Computed values

Formula & System & Theory & Remark & Quadrupole coupling C_Q of ¹⁷O [MHz] & Field-gradient asymmetry η \\
\hline
InGaZnO$_{4}$ with an amorphous structure & O atom (bonded to 2 In and 2 Ga; 3.82 Å from the defect) at interstitial H (charge +1; as a hydroxyl; nearest metals Zn at 2.2 Å, Zn at 2.4 Å, In at 2.5 Å, Ga at 2.7 Å and Ga at 2.8 Å) & r²SCAN & such values missed their lab check; a learned potential made the glass & 1.66 & 0.22 \\